{"formula": "orthorhombic SrSeO3", "sg": "#62", "case": "(100) face, 12.5 Å thick layer", "xc": "r2SCAN meta-GGA", "E_vac − E_CBM [eV]": 1.61}
{"formula": "tetragonal GaMnV", "sg": "#107", "case": "neutral vanadium vacancy, 27 atoms/cell", "xc": "r2SCAN meta-GGA", "electronic density of states near the Fermi level (within about 0.4 eV) [states/eV per atom]": 0.687}
{"formula": "Al2AsSb", "sg": "Pmc21", "case": "(010) surface, 21.7 Å film", "xc": "optB88-vdW", "γ_surf [J m⁻²]": 0.68}
{"formula": "Zr5Se4", "sg": "I4/m", "xc": "r2SCAN meta-GGA", "average volume per atom [Å3/atom]": 22.2}
{"formula": "MgYAu2", "sg": "P4/mmm", "xc": "HSE06 hybrid DFT", "stiffness matrix element C33 [GPa]": 123.7, "stiffness matrix element C44 [GPa]": 34.78, "ν (Hill average)": 0.320, "longitudinal sound velocity vl (polycrystalline) [km/s]": 3.494, "shear sound speed (polycrystalline) [km/s]": 1.798, "Debye temperature ΘD from the average sound velocity [K]": 218.7}
{"formula": "rhombohedral LiF2H", "sg": "#166", "case": "neutral F vacancy, 32 atoms/cell", "xc": "HSE06 hybrid DFT", "theoretical max. energy gap near EF [eV]": 4.323, "theoretical HOMO-LUMO energy gap ΔEHL [eV]": 4.323, "net spin magnetisation per cell [μ_B]": 1, "highest spin moment of any atom [μ_B]": 0.328}
{"formula": "tetragonal EuC2", "sg": "#139", "case": "(100) face, 5.7 Å thick layer", "xc": "HSE06 hybrid DFT", "net magnetization [μB/atom]": 2.32}
{"formula": "tetragonal Pt2LaB2C", "sg": "#139", "case": "(100) face, 5.8 Å thick layer", "measured": "bulk Pt2LaB2C (LuNi2B2C type, I4/mmm): band gap 0 eV (a metal, no gap)", "xc": "DFT (PBEsol)", "theoretical band gap [eV]": 0.00}
{"formula": "monoclinic Pb3Se2Te", "sg": "#10", "case": "(110) face, 7.6 Å thick layer", "xc": "HSE06 hybrid DFT", "ionization potential [eV]": 5.19}
{"formula": "tetragonal GaHg2CuSe4", "sg": "#82", "case": "Sn-for-Ga substitution, on 1 of 5 sublattice sites", "xc": "DFT (PBEsol)", "substitutional energy [eV]": 1.13}
{"formula": "rhombohedral GaCr3Zn2Se8", "sg": "#166", "case": "neutral Ga-on-Cr antisite defect, 28-atom supercell, referenced to the pure elements", "xc": "r2SCAN+rVV10", "remark": "not the ground state", "E_form [eV]": 0.82}
{"formula": "tetragonal MoKCs2Br4Cl2", "sg": "#139", "xc": "DFT (PBEsol)", "remark": "doubtful", "electron effective mass [m0]": 1.55}
{"formula": "Nb4AlGeC2", "sg": "P-6m2", "case": "neutral Ar interstitial, 32-atom cell", "xc": "TPSS", "electronic density of states near the Fermi level (within about 0.4 eV) [states/eV per atom]": 0.435}
{"formula": "tetragonal Hg5Mn2", "sg": "#127", "case": "(100) face, 14.6 Å thick layer", "xc": "HSEsol", "net magnetization [μB/atom]": 1.28}
{"formula": "rhombohedral perovskite AlBiO3", "case": "vanadium-for-Bi substitution, on 1 of 8 sublattice sites", "xc": "HSE06 hybrid DFT", "remark": "doubtful", "theoretical max. energy gap near EF [eV]": 3.073}
{"formula": "trigonal Ag3AuPt2", "sg": "#164", "xc": "PET-OMat-S (machine-learned potential)", "average volume per atom [Å3/atom]": 16.8}
{"formula": "monoclinic Pb2RuKO6", "sg": "#14", "case": "(010) face, 6.3 Å thick layer", "xc": "DFT (PBEsol)", "average nearest-neighbor distance [Å]": 2.041, "vertical distance between the film's topmost and bottommost nuclei [Å]": 5.060, "minimum interatomic distance [Å]": 1.789}
{"formula": "tetragonal AuPd14Zr", "sg": "#123", "case": "neutral O interstitial, 32 atoms/cell", "xc": "r2SCAN meta-GGA", "maximum change in position of a host atom [Å]": 0.430}
{"formula": "tetragonal Cu2La4O", "sg": "#139", "case": "neutral La vacancy (next to 1 Cu and 1 O), 35-atom supercell, referenced to the pure elements", "xc": "SevenNet-0 (machine-learned potential)", "remark": "doubtful: it relaxed to a cell whose proportions differ from the given one's by over 8%", "E_form [eV]": 0.27}
{"formula": "tetragonal Au9MnMg2", "sg": "#123", "xc": "PBEsol+DMFT", "remark": "doubtful: differences from other cells or methods may come from unequal k-meshes, smearings or other settings", "largest screened d-shell local moment in the paramagnetic phase [μ_B]": 4.017, "largest instantaneous d-shell magnetic moment [μ_B]": 4.085}
{"formula": "CdF2", "sg": "P42/mnm", "case": "(110) surface, 14.5 Å film", "measured": "CdF2 (fluorite, Fm-3m): electron affinity 4 eV (single crystal, photoemission yield)", "xc": "r2SCAN meta-GGA", "E_vac − E_CBM [eV]": 5.30}
{"formula": "Ga3Al3NAs5", "sg": "Pm", "case": "neutral N-on-Ga antisite (site 1 of 3), 24-atom cell, from the pure elements", "xc": "HSE06 hybrid DFT", "remark": "doubtful: it includes the strain energy of another functional's geometry", "E_form [eV]": 4.65}
{"formula": "ScCu2Si", "sg": "Cmcm", "case": "(001) surface, 12.6 Å film", "xc": "HSE06 hybrid DFT", "electronic density of states near the Fermi level (within about 0.2 eV) [states/eV per atom]": 0.199}
{"formula": "monoclinic In2Ag2S3Se", "sg": "#5", "case": "Cd-for-In substitution, on 1 of 12 sublattice sites", "xc": "HSE06 hybrid DFT", "theoretical max. energy gap near EF [eV]": 1.325, "theoretical HOMO-LUMO energy gap ΔEHL [eV]": 0.000}
{"formula": "alpha-P3N5", "sg": "#15", "case": "Si-for-N substitution (site 3 of 3), on 1 of 30 sublattice sites", "xc": "HSE06 hybrid DFT", "lattice parameter a [Å]": 8.206, "cell parameter along the b axis [Å]": 5.875, "unit cell dimension c [Å]": 9.219, "doped-site bond distance d_avg, averaged over the 3 nearest neighbours [Å]": 2.142, "change in cell volume per atom [%]": 2.224}
{"formula": "tetragonal Al2PtRhFe2Ti2", "sg": "#115", "case": "Au-for-Rh substitution, on 1 of 4 sublattice sites", "xc": "DFT (PBEsol)", "lattice parameter a [Å]": 4.218, "unit cell dimension c [Å]": 5.993, "doped-site bond distance d_avg, averaged over the 8 nearest neighbours [Å]": 2.627, "change in cell volume per atom [%]": 1.478}
{"formula": "hexagonal InPt2Gd", "sg": "#194", "case": "(10-10) face, 7.9 Å thick layer", "xc": "r2SCAN meta-GGA", "electronic density of states near the Fermi level (within about 0.2 eV) [states/eV per atom]": 0.467, "spin polarisation near the Fermi level [%]": 1.60, "highest spin moment of any atom [μ_B]": 6.882}
{"formula": "monoclinic CdSbO2Cl", "sg": "#11", "case": "(010) face, 6.0 Å thick layer", "xc": "DFT-LDA", "ionization potential [eV]": 6.01}
{"formula": "tetragonal In4Hf3", "sg": "#127", "xc": "DFT (PBEsol)", "electronic density of states near the Fermi level (within about 0.4 eV) [states/eV per atom]": 0.680}
{"formula": "monoclinic CuIrBa2S4O2", "sg": "#12", "xc": "DFT (PBEsol)", "heat of formation [eV atom⁻¹]": -1.15}
{"formula": "Ca3PdGa3Ge2", "sg": "P-62m", "case": "(10-10) surface, 17.9 Å film", "xc": "HSE06 hybrid DFT", "electronic density of states near the Fermi level (within about 0.2 eV) [states/eV per atom]": 0.366}
{"formula": "MnPt3Sb8", "sg": "R-3", "case": "neutral H interstitial, 24-atom cell", "xc": "DFT (PBEsol)", "remark": "not the ground state", "maximum change in position of a host atom [Å]": 0.100}